Computed values

An O atom (bonded to 2 Si at 1.63 Å with an angle of 135°; 2.9 Å into the amorphous SiO2 from the Si/SiO2 interface at the channel's upper face) in a stack of HfO2/SiO2/Si(001) was studied in r2SCAN ΔSCF on HSE06 geometries (remark: atoms' shifts narrowly missed their lab check; one small model of the interface), where its core-level O 1s binding-energy shift (relative to the mean line inside the amorphous SiO2 on the channel's upper face) equals 0.01 eV.
Within rev-vdW-DF2, the Rh(CH3)(PF3)2* fragmentation step giving Rh(PF3)2* + CH3* on an Rh(211) slab is found to have a Rh-C distance in the transition state (breaking bond) of 2.30 Å, a magnitude of the transition state's imaginary frequency (rigid slab) of 298 cm-1, a net Bader charge on the adsorbate in the transition state of -0.31 e and a zero-point correction to the forward barrier of 0.00 eV.
Within B2GP-PLYP-D3(BJ)//ωB97X-D3(BJ), the gas-phase dissociative ionization e⁻ + 1-C4H8 → CH3CH2CHCH⁺ (rearranged) + H + 2 e⁻ (parent molecule: 1-butene) (remark: this method's mean absolute error is over its lab check's limit) is found to have a thermochemical threshold energy at 0 K of 11.78 eV.
The reaction O-H* + Hf(NMe2)4 → O-Hf(NMe2)3* + HNMe2 (Hf(NMe2)4 = tetrakis(dimethylamido)hafnium) at a full inhibitor layer of aniline (bound by aniline + OH* → C6H6N* + H2O; 4.2 per nm²), less one molecule per cell, on Cu2O(100) with 5.6 bridging OH per nm² (a model of copper's native oxide) (1.43 nm² cell, gas at 10 Pa) was studied in transition-state theory on r2SCAN+rVV10 (remark: not checked against measurements; with estimated vibrations), where its log10 of the net rate per site in s⁻¹, ignoring competing reactions (150 °C) equals -13.7, its log10 of the net rate per site in s⁻¹, ignoring competing reactions (250 °C) equals -12.3 and its log10 of the net rate per site in s⁻¹, ignoring competing reactions (350 °C) equals -11.3.
An O atom (neighbours Ga at 1.86 Å (which has 4 O), In at 2.20 Å (6 O), In at 2.22 Å (5 O), In at 2.29 Å (5 O)) in amorphous InGaZnO4 of low density (5.53 g/cm³) (defect-free, quenched sample 1) was studied in r2SCAN ΔSCF (remark: not checked against measurements; a learned potential made the glass), where its core-level O 1s binding-energy shift (relative to its element's mean in the defect-free film) equals 0.39 eV.
Within ωB97M-V//ωB97X-D3(BJ), the gas-phase dissociation GeCl3(Me-amd)⁺ → GeCl2(Me-amd)⁺ + Cl (Me-amd: N,N'-dimethylacetamidinato) (remark: not checked against measurements) is found to have a dissociation energy at 0 K of 1.25 eV.
V_O in amorphous In-Ga-Zn-O (In:Ga:Zn = 1:2:1 at. ratio) (171-atom sample no. 3, Fermi level at the conduction band minimum, against ½O2) was studied in DD-PBE0 (remark: a learned potential made the glass; not checked against measurements), where its formation energy at the most stable site (charge 0) equals 2.66 eV.
Within r2SCAN-D4//ωB97X-D3(BJ), the gas-phase dissociative ionization e⁻ + SbMe → Sb + CH3⁺ + 2 e⁻ (remark: not checked against measurements) is found to have a thermochemical threshold energy at 0 K of 12.14 eV.
gaseous MoO2Cl(NEt2) (name: chloro(diethylamido)dioxomolybdenum) was studied in ωB97M-V//ωB97X-D3(BJ), where its N 2p share of the orbital emptied by vertical ionization equals 56 %, its C 2p share of the orbital emptied by vertical ionization equals 12 %, its O 2p share of the orbital emptied by vertical ionization equals 11 %, its Mo 4d share of the orbital emptied by vertical ionization equals 7 %, its Cl 3p share of the orbital emptied by vertical ionization equals 6 % and its H 1s share of the orbital emptied by vertical ionization equals 6 %.
The reaction N-H* + W(NtBu)2(NMe2)2 → N-W(NtBu)2(NMe2)* + HNMe2 (first ligand exchange) on β-Si3N4(0001) with 6.0 surface NH2 and 6.0 surface NH species per square nanometre (1.50 nm² cell) was studied in r2SCAN+rVV10, where its zero-point correction to the activation barrier (from the adsorbed state) equals -0.11 eV, its zero-point correction to the transition-state energy (relative to the separated reactants) equals -0.10 eV, its zero-point correction to the adsorption energy before reaction equals 0.01 eV and its zero-point correction to the reaction energy (from the separated reactants to the separated products) equals 0.03 eV.
Within RPBE, a single Ag adatom at a close-packed step of Cu(100) (remark: the same calculation in r2SCAN+rVV10 missed its lab check on barriers) is found to have a hopping barrier on the upper terrace of 0.336 eV, a hopping barrier along the step's foot of 0.190 eV, a barrier for descending the step by a hop, from its upper edge of 0.494 eV, a Ehrlich-Schwoebel barrier by a hop (descent saddle less terrace saddle) of 0.205 eV, a barrier for descending the step by exchange, from its upper edge of 0.692 eV and a Ehrlich-Schwoebel barrier by exchange (descent saddle less terrace saddle) of 0.403 eV.
N on O's site in Si2N2O (Cmc21) (in its lowest form at each charge) was studied in DFT-HSE06 (remark: not checked against measurements), where its change in formation energy at a hydrostatic volume change of -1.5% (charge -1, Fermi level at the valence band top) equals 58 meV, its change in formation energy at a hydrostatic volume change of +1.5% (charge -1, Fermi level at the valence band top) equals -52 meV, its change in formation energy at -2% biaxial strain in the (001) plane (charge -1, Fermi level at the valence band top) equals 226 meV, its change in formation energy at +2% biaxial strain in the (001) plane (charge -1, Fermi level at the valence band top) equals -184 meV, its change in formation energy at -1% strain under uniaxial stress along [100] (charge -1, Fermi level at the valence band top) equals 90 meV and its change in formation energy at +1% strain under uniaxial stress along [100] (charge -1, Fermi level at the valence band top) equals -92 meV.
A Cl atom (in CH3AlCl; bonded to Al, and to Al of the surface) of reacted AlMe2Cl (split into CH3AlCl (on Al and N) and CH3 (on Al)) on bare, unpassivated (10-10) AlN (coverage 1.08 per nm²) was studied in r2SCAN ΔSCF on r2SCAN+rVV10 geometries (remark: not checked against measurements; other products may be lower), where its core-level Cl 2p3/2 binding-energy shift (relative to Cl bonded to Al in gaseous AlMe2Cl) equals -0.62 eV, its initial-state part of the Cl 2p3/2 shift (relative to Cl bonded to Al in gaseous AlMe2Cl) equals 1.00 eV and its final-state (screening) part of the Cl 2p3/2 shift (relative to Cl bonded to Al in gaseous AlMe2Cl) equals -1.62 eV.
Within DFT-HSE06, the Zr-O pair (Zr(Si)–O(i)) in low quartz (silicon(IV) oxide) (charge +2, spin 1, about C1 symmetry, nucleus: O with 2 Si at 1.57 to 1.65 Å, 3.31 Å from the atom with the most spin) is found to have a principal ¹⁷O hyperfine value (smallest in size) of -1.94 MHz, a principal ¹⁷O hyperfine value (middle in size) of -2.10 MHz, a principal ¹⁷O hyperfine value (largest in size) of -6.11 MHz and a core-polarization part of the isotropic ¹⁷O hyperfine coupling of 0.84 MHz.
An In atom (bonded to 6 O at 2.06 to 2.27 Å) in amorphous In-Zn oxide (In:Zn = 1:5) (defect-free, quenched sample 1) was studied in LAK on r2SCAN geometries (remark: such values missed their lab check, which had only other elements; a learned potential made the glass), where its quadrupole coupling C_Q of ¹¹⁵In equals -187 MHz.
Within DFT-PBEsol, a Cu monovacancy (V(Cu)) in AlCu3 (Pmmn, orthorhombic) (with the a axis shorter than b) (remark: the same calculation in r2SCAN missed its lab check on diffusion in compounds) is found to have a migration barrier (along a) of 0.90 eV, an activation energy of diffusion, formation plus migration (along a, stoichiometric crystal at 300 °C) of 1.92 eV, a migration barrier (along b) of 0.85 eV, an activation energy of diffusion, formation plus migration (along b, stoichiometric crystal at 300 °C) of 1.88 eV, a migration barrier counted from the lowest metastable state on its path (along b) of 0.81 eV and a migration barrier (along c) of 0.97 eV.
a layer of adsorbed SiF on Ni/Si-terminated NiSi(010) (lattice parameters b < a < c) (1.16 nm² cell) was studied in optB88-vdW//rev-vdW-DF2 (remark: not checked against measurements; lies above a mixture of thinner and denser layers in rev-vdW-DF2), where its mean formation energy per adsorbate (3.5 per nm², against HF(g), SiH4(g) and H2(g)) equals -2.06 eV.
Within r2SCAN+rVV10//rev-vdW-DF2, loss of one F atom from adsorbed SiCl2F2 to the surface, forming SiCl2F* and F*, on Si-terminated NbSi2(10-12) (remark: the same calculation in rev-vdW-DF2 missed its lab check) is found to have an activation barrier from the adsorbed reactant of 0.92 eV and an energy of the transition state relative to the gas-phase reactant of 0.58 eV.
Within DFT-r2SCAN, a Zn atom (bonded to 4 O; 2.60 Å from the defect) at an O vacancy holding one H (charge +1; as H on metal; the missing O was bonded to 3 In and 1 Zn; nearest metals In at 2.0 Å, In at 2.3 Å, In at 2.5 Å, Zn at 2.6 Å and Zn at 2.6 Å) in amorphous In-Zn oxide (In:Zn = 1:1) (remark: such values missed their lab check; a learned potential made the glass; the sign means little, as η is near 1) is found to have a quadrupole coupling C_Q of ⁶⁷Zn of -18.2 MHz and a field-gradient asymmetry η of 0.97.
An N atom (bonded to 3 Si at 1.71 to 1.83 Å; 3.4 Å from the defect's centre; 0.4 Å into the amorphous SiO2 from the interface) at a Si dangling bond (backed by three Si) (charge -1; 1.0 Å into the Si from the interface) in a stack of SiO2/Si(001) system with nitrogen incorporation was studied in HSE06 ΔSCF (remark: atoms' shifts narrowly missed their lab check; one small model of the interface), where its core-level N 1s binding energy (from the valence band maximum of Si, calibrated to one measured line) equals 396.87 eV.
H interstitial near the amorphous Al2O3/amorphous SiO2 interface (2.1 Å into the amorphous Al2O3 from interface 1, bonded to 1 O at charge +1, bonded to 2 Al at charge -1) was studied in DFT-HSE06 (remark: one site in one model; a metastable level; its depth differs with its charge; this method missed its lab check; includes rebonding), where its vertical level above valence band of amorphous Al2O3 (charge 0 to -1) equals 5.17 eV, its relaxation energy after the vertical transition (charge 0 to -1) equals 3.26 eV, its vertical level above valence band of amorphous Al2O3 (charge -1 to 0) equals 0.02 eV, its relaxation energy after the vertical transition (charge -1 to 0) equals 1.90 eV and its mass-weighted displacement ΔQ between the charge states (0/-1) equals 4.8 amu^½ Å.
the elementary step AlH3Cl* → AlH3* + Cl* on the Al-terminated (110) surface of γ-TiAl was studied in r2SCAN+rVV10//rev-vdW-DF2 (remark: the same calculation in rev-vdW-DF2 missed its lab check; a bond is so stretched that an adsorbate may be little more than its pieces; the saddle has no imaginary mode on a rigid slab; the slab's lower magnetic state isn't used), where its activation barrier from the adsorbed reactant equals 0.92 eV.
Within r2SCAN ΔSCF, a Hf atom (bonded to 6 O at 1.95 to 2.20 Å; bonded to the added O; 3.9 Å into the amorphous HfO2 from the electrode's outer plane) at interstitial O (4.3 Å into the amorphous HfO2 from the electrode's outer plane) in a stack of a-HfO2 between two TiN(001) contacts (5.2 extra O/nm²) (remark: atoms' shifts narrowly missed their lab check; one small model of the interface; the stack has a lower, rebuilt form; includes a wider rearrangement of the stack; atoms move off their sites; the oxide's binding energies are probably too high) is found to have a difference of the Hf 4f binding energy from that of gaseous HfF4 (the solid's counted from the Fermi level, and the gas's from the vacuum level) of -9.05 eV.
an isolated slab with 5 metal-atom layers built from bulk ferroelectric Pca21 Hf0.5Zr0.5O2 in the (111) orientation (polar axis c, Hf and Zr in alternate planes, 1×2 cell, with 3 × (OH⁻ added on the positive face and H⁺ added on the negative face) per 91 Å² cell) was studied in one-shot HSE06 on r2SCAN+rVV10 orbitals and geometries (remark: not checked against measurements), where its energy of the crystal that it was cut from relative to the bulk monoclinic (P21/c) phase equals 66.1 meV per cation.
Within DFT-PBEsol, In4Rb (I4/mmm, tetragonal) (r2SCAN structure) is found to have a product ρλ of resistivity and mean free path (constant mean free path, along a) of 16.9 ×10⁻¹⁶ Ω m², a product ρλ of resistivity and mean free path (constant mean free path, along c) of 38.0 ×10⁻¹⁶ Ω m² and a product ρλ of resistivity and mean free path (constant mean free path, from the conductivity's mean over directions) of 20.7 ×10⁻¹⁶ Ω m².
Within ωB97M-V//ωB97X-D3(BJ), the gas-phase dissociative ionization e⁻ + MoCp(CO)2(NO) → Mo(CO)2(NO) + Cp⁺ + 2 e⁻ (remark: not checked against measurements; the double hybrid and the other functionals disagree) is found to have a thermochemical threshold energy at 0 K of 13.44 eV.
Within LC-ωPBE-D3(BJ)/SMD//B3LYP-D4, the aqueous cleavage of the Si-O bond of Si(OH)3-OSiH3 (a cluster model of SiO2) by HF with HCl (3 further explicit waters, etchant at 1 mol/L, its parts already together, associative path) (remark: this method missed its lab check) is found to have a Gibbs energy barrier at 25 °C (largest rise from the reactants or any minimum reached first) of 61.8 kJ/mol and a log10 of the Eyring rate per bond in s⁻¹ (25 °C, 1 mol/L of preassociated etchant) of 2.0.
Interstitial Ni in monoclinic ZrO2 (P21/c) was studied in DFT-HSE06 (remark: a lower state may be missing; a further charge may be stable; this method missed its lab check), where its highest stable charge equals 3 e and its lowest stable charge equals 0.00 e.
Within DFT-r2SCAN, a Zn atom (bonded to 4 O; 3.80 Å from the defect) at an O vacancy holding one H (charge -1; as H on metal; the missing O was bonded to 1 In, 1 Ga and 2 Zn; nearest metals Zn at 1.6 Å, In at 1.6 Å, Zn at 2.1 Å, Zn at 2.4 Å and Ga at 2.9 Å) in amorphous multicomponent oxide with In, Ga and Zn cations in a mole ratio of 1:1:4 (remark: such values missed their lab check; a learned potential made the glass; it may ionize in a larger cell; metals trap two of the electrons, and in HSE06 such forms are almost never as stable as charge +1) is found to have a quadrupole coupling C_Q of ⁶⁷Zn of 19.1 MHz and a field-gradient asymmetry η of 0.88.
Within r2SCAN+rVV10, polar orthorhombic (Pca21) HfO2 with Ti on 6.25% of the cation sites ((111) film at +3% biaxial strain, one quasi-random Hf30Ti2O64 cell, uniform polarization reversal with the polar and spacer layers swapping roles) (remark: this method missed its lab check; real films switch at far lower fields) is found to have an intrinsic coercive field from the path's steepest slope (forward) of 8.0 MV/cm and an intrinsic coercive field from the path's steepest slope (backward) of 8.3 MV/cm.
Within PBEsol ΔSCF on r2SCAN+rVV10 geometries, a B atom (bonded to 3 Cl, and to 3 W of the surface) of intact adsorbed BCl3 on uncovered (110) face of tungsten (coverage 0.88 per nm²) (remark: not checked against measurements; at best metastable, as a reacted form is lower) is found to have a core-level B 1s binding-energy shift (relative to B bonded to 3 Cl in gaseous BCl3, after adding the adsorbate-free surface's work function) of -3.06 eV.
a Ga dangling-bond centre with two As and one O neighbours near the interface of Al2O3 and cation-terminated In0.5Ga0.5As(001) (0.5 Å into the In0.5Ga0.5As from interface 1, the upper cation-terminated (001) face of In0.5Ga0.5As against Al2O3, total charge +1, reaction: Ga-H + H in a bond of the channel → bare Ga + H2) was studied in HISS (remark: one path at one site in one model; the bonds that change differ from those named; the reactants have a lower arrangement; not checked against measurements), where its energy of the initial state relative to the neutral dangling bond alone, H2 in the gas and a hole at the valence edge of In0.5Ga0.5As equals -0.82 eV.